Simulation summary

PBEsol ΔSCF on r2SCAN+rVV10 geometries run on hydroxylated bixbyite In2O3(111), with 3.4 bridging OH per nm², surface In atom (bonded to 5 O, and to O of the adsorbate; 1.4 Å below the adsorbate-free surface's top heavy atom; one of 2 alike) beside the adsorbed product of the step OH* + HCOOH → O2CH* + H2O, coverage 0.56 per nm² (remark: its calibration, in a metal, may not carry over; the product may have lower forms) finished: In 3d5/2 core ionization energy (relative to the vacuum level of the surface with no adsorbate, calibrated using one experimental peak) = 448.34 eV
PBEsol ΔSCF on r2SCAN+rVV10 geometries run on pristine InP(110), In atom (in C2H6In; bonded to 2 C, and to 2 P of the surface) of the adsorbed product of the step InMe3 → InMe2* + Me*, 0.68 nm⁻² coverage (remark: its lab check passed, but had no case like this; its calibration, in a metal, may not carry over; the product may have lower forms) finished: In 3d5/2 core ionization energy (relative to the vacuum level of the surface with no adsorbate, calibrated using one experimental peak) = 449.27 eV